DFT results

When the reaction Cu(hfac)(vtms)* → Cu(CF3C(O)CC(CF3)O)(vtms)* + H* on Al-terminated θ-CuAl2(001) precovered with 1.6 CH3CH(CH2)CH3 per nm² (1.83 nm² cell, hfac: hexafluoroacetylacetonate, vtms: vinyltrimethylsilane, SiC5H12) is calculated with r²SCAN+rVV10//rev-vdW-DF2 (remark: the same calculation in rev-vdW-DF2 missed its lab check on clean surfaces' barriers; the layer has a lower arrangement that the search missed), the activation barrier from the adsorbed reactant is 2.47 eV and the energy of the transition state relative to the gas-phase reactant is -1.29 eV.